DFT results

ordered Sc0.5In0.25Al0.25N in R-3m by MS1 => hole mass (harmonic mean over directions) 0.638 m_e
TiV4AlC2 in P-6m2 by r²SCAN => formation energy -0.50 eV per atom